1. gas-phase reaction Al(CH3CH(CH3)O)(CH3)2 + Si(NH2)(OSiH3)3 → Al(NHSi(OSiH3)3)(CH3CH(CH3)O)(CH3) + CH4, second reactant: a molecular model of an amino group on oxide; surface modeled: silicon oxynitride: PW6B95-D3(BJ)//ωB97X-D3(BJ) (remark: not checked against measurements) activation enthalpy at 298 K (from separated reactants, singlet path) -14.4 kJ/mol
2. polar orthorhombic (Pca21) HfO2 with La on 3.12% of the cation sites, Gd on 3.12% of the cation sites and compensating vacancies on 1.56% of the O sites, stress-free, one quasi-random Hf30LaGdO63 cell, uniform polarization reversal through the tetragonal structure: DFT (r2SCAN) (remark: the same calculation in r2SCAN+rVV10 missed its lab check; the tetragonal structure is distorted; real films switch at far lower fields) intrinsic coercive field from the path's steepest slope (forward) 16.4 MV/cm, intrinsic coercive field from the path's steepest slope (backward) 12.1 MV/cm
3. wurtzite Al0.75Sc0.25N with Ga on 25% of the cation sites, stress-free, one quasi-random Al24Sc12Ga12N48 cell, single domain: DFT (r2SCAN) (remark: not checked against measurements) elastic constant C11 320 GPa, elastic constant C12 142 GPa, elastic constant C13 123 GPa, elastic constant C33 265 GPa, elastic constant C44 97 GPa
4. gas-phase ion-pair formation e⁻ + TeMe(SH) → TeMe⁺ + SH⁻ + e⁻: r2SCAN-D4//ωB97X-D3(BJ) (remark: not checked against measurements) thermochemical threshold energy at 0 K 8.28 eV
5. MgO [Fm-3m], N on O's site, charge 0, spin 1/2, about D3d symmetry, nucleus: O with 6 Mg at 2.10 to 2.12 Å, 2.96 Å from the atom with the most spin, mean of 6 alike: r2SCAN on HSE06 geometries (remark: in a test radical the isotropic part was over 25% off the all-electron value) isotropic ¹⁷O hyperfine coupling a -7.56 MHz, axial ¹⁷O hyperfine coupling b (A∥ = a + 2b) -5.18 MHz
6. BN [F-43m], vacancy of B next to interstitial H, in its lowest form at each charge: hybrid DFT (HSE06) (remark: not checked against measurements) lowest principal value of the elastic dipole (positive if it expands the crystal) (charge -1, Fermi level at the valence band top) 2.6 eV, middle principal value of the elastic dipole (positive if it expands the crystal) (charge -1, Fermi level at the valence band top) 5.4 eV, highest principal value of the elastic dipole (positive if it expands the crystal) (charge -1, Fermi level at the valence band top) 9.6 eV
7. gas-phase dissociative electron attachment e⁻ + As(OMe) → As + OCH3⁻: PBE0-D3(BJ)//ωB97X-D3(BJ) (remark: not checked against measurements) thermochemical threshold energy at 0 K 1.25 eV
8. 4H-SiC [P63mc], interstitial Ti, 4H polytype, charge +2, spin 1, about C3v symmetry: PBEsol on HSE06 geometries net spin on all the C atoms 0.59 electrons, net spin on all the Si atoms 0.44 electrons, net spin on all the Ti atoms 0.97 electrons
9. polar orthorhombic Hf0.5Zr0.5O2 (space group 29) with cation-site Zn at 3.12% and compensating O vacancies on 1.56% of the O sublattice, stress-free, one Zr16Hf15ZnO63 SQS, monodomain, 1 = long axis, 3 = polarization direction with fluorite as the nonpolar reference: DFT-LDA (remark: not checked against measurements) elastic constant C44 83 GPa, elastic constant C55 86 GPa, elastic constant C66 123 GPa
10. carbon [#227], substitutional Si dopant (Si_C), electrically neutral, 1x10^20 defects/cc: HSE06 (partly with r2SCAN force constants) + T-matrix and Boltzmann transport (remark: the same calculation in r2SCAN missed its lab check) lattice thermal conductivity at 300 K (free paths limited by boundaries to 20 nm) 65.3 W/(m K), lattice thermal conductivity at 300 K (free paths limited by boundaries to 100 nm) 188 W/(m K), lattice thermal conductivity at 300 K (free paths limited by boundaries to 1000 nm) 456 W/(m K)
11. amorphous 2:3:1 indium-gallium-zinc oxide, O atom (bonded to 1 In and 2 Ga; 2.84 Å from the defect) at an O vacancy holding one H (charge +1; as H on metal; the missing O was bonded to 2 In, 1 Ga and 1 Zn; nearest metals Ga at 1.8 Å, In at 2.1 Å, Zn at 2.5 Å, In at 2.5 Å and In at 3.6 Å): DFT (r2SCAN) (remark: not checked against measurements; a learned potential made the glass; without the cell's charged background, about 0.2 eV higher per unit of positive charge; with the core hole its sign may differ) initial-state O 1s binding-energy shift (relative to its element's mean in the defect-free film) 0.70 eV, initial-state O 1s binding-energy shift (relative to the same atom without the defect) 0.16 eV
12. ligand redistribution WF6(g) + AlCl3(g) → WClF5(g) + AlCl2F(g): PW6B95-D3(BJ)//ωB97X-D3(BJ) (remark: not checked against measurements; a lower saddle may exist) transition-state enthalpy at 298 K (relative to the separated reactants, singlet path, step 2 of 2) 22.0 kJ/mol
13. gas-phase dissociation Ir(NMe2)2 → Ir(NMe2) + NMe2: ωB97M-V//ωB97X-D3(BJ) (remark: not checked against measurements) bond dissociation energy at 0 K 3.29 eV
14. a free-standing (112) film of 8 cation layers cut from tetragonal (P42/nmc) ZrO2, indexed on a 3.6 × 3.6 × 5.2 Å cell, with 1 × (O added as a peroxide) on each face per 37 Å² cell: HSE06 on r2SCAN+rVV10 geometries (remark: not checked against measurements; the k-mesh can miss a band edge) ionisation energy (mean of both faces) 7.49 eV, electron affinity (mean of both faces) 2.40 eV, calculated band gap (counting any surface states) 5.1 eV
15. Cu3Al [#59], Al–vacancy pair on the Cu sublattice, a < b setting: r2SCAN + transition-state theory with r2SCAN vibrations (remark: this method missed its lab check on diffusion in compounds; a lower path may exist) log10 of the defect's own diffusion coefficient in cm²/s at 300 °C (along c) -11.0
16. adsorbate-free α-Al2O3(0001), ordered monolayer of the thiol C10H5F17S (R-SH → RS* + H*, R = 1H,1H,2H,2H-perfluorodecyl, H* on a surface anion): r2SCAN+rVV10 on rev-vdW-DF2 geometries (remark: not checked against measurements; a small difference, which magnifies errors; at one density or more, a surface atom has sunk, which raises the work function, and another form may be as low) reaction energy per added molecule (on going from 2.04 to 2.56 per nm², negative if favourable) -2.4 eV
17. bixbyite indium oxide [#206], Na dopant on an In site (Na_In), Wyckoff position 24d, coordinated by 6 O at an average distance of 2.19 Å: hybrid DFT (HSE06) distance from the Na atom to its nearest neighbour, O (charge +2) 2.17 Å, displacement of the Na atom from the lattice site (charge +2) 0.32 Å, distance from the Na atom to its nearest neighbour, O (charge +1) 2.19 Å, displacement of the Na atom from the lattice site (charge +1) 0.34 Å, distance from the Na atom to its nearest neighbour, O (charge 0) 2.23 Å, displacement of the Na atom from the lattice site (charge 0) 0.21 Å
18. gaseous BH2(SiH3)⁺, doublet, cation of: (silyl)borane: ωB97X-D3(BJ) zero-point energy 1.194 eV, lowest harmonic wavenumber 75 cm-1, highest harmonic wavenumber 2830 cm-1
19. single layer of SnS-type GeSe, relaxed from an initially polar configuration at a biaxial strain of -1%: r2SCAN+rVV10 (remark: not checked against measurements) calculated band gap 1.4 eV
20. aqueous acid–base equilibrium [Sc(OH)3(H2O)3] ⇌ H⁺ + [Sc(OH)4(H2O)2]⁻: r2SCAN-D4/SMD//B3LYP-D4 with 12 explicit outer waters (remark: the same calculation in ωB97M-V/SMD missed its lab check; the method's mean absolute error on like measurements is 2.6 log units) pKa at 25 °C 8.2
21. silicon, pair made of a substitutional Au dopant and interstitial F (Au_Si–F_i), charge -1, spin 1/2, about Cs symmetry, nucleus: Si with 4 Si at 2.36 Å, 3.8 Å from the atom with the most spin, mean of 2 alike: DD-PBE0 on HSE06 geometries (remark: sensitive to the k-mesh; rough, as it's sensitive to the k-mesh; the isotropic part lacks core polarization) isotropic ²⁹Si hyperfine coupling a -16.5 MHz, axial ²⁹Si hyperfine coupling b (A∥ = a + 2b) -2.23 MHz
22. clean (0001) facet of Ru, reaction Ru(dmbd)(CO)3 → C9H9O3Ru* + H* (by C-H scission; Ru(dmbd)(CO)3 = tricarbonyl(2,3-dimethylbutadiene)ruthenium) at a full inhibitor layer of acetic acid (bound by AcOH → C2H3O2* + ½ H2; 7.6 per nm²), lateral cell area: 1.57 nm²: r2SCAN+rVV10 (remark: not checked against measurements; from a constrained structure, not a true saddle; the inhibitors move aside, over an unknown barrier) transition-state energy (relative to the separated reactants) 4.73 eV, activation barrier (from the adsorbed state) 5.17 eV, shift of the transition-state energy by the inhibitor (inhibited less uninhibited surface, each at its best site) 8.58 eV
23. Al2O3 on (0001)-oriented GaN, Ga atom (bonded to 3 N at 1.99 to 2.03 Å and 1 Al at 2.69 Å; 1.6 Å from the defect's centre; 0.7 Å into the GaN from the interface at the Ga face (0001) of GaN) at an O vacancy (charge 0; 0.8 Å into the amorphous Al2O3 from the interface at the Ga face (0001) of GaN) in a stack: r2SCAN ΔSCF on HSE06 geometries (remark: atoms' shifts narrowly missed their lab check; one small model of the interface; the glass has partly ordered) core-level Ga 2p binding-energy shift (relative to the same atom without the defect) -0.49 eV
24. gaseous PBr, name: phosphorus monobromide: ωB97M-V//ωB97X-D3(BJ) (remark: not checked against measurements) vertical ionization energy 9.01 eV, adiabatic ionization energy 8.86 eV, vertical electron affinity 1.16 eV, adiabatic electron affinity 1.31 eV, anion vertical detachment energy 1.42 eV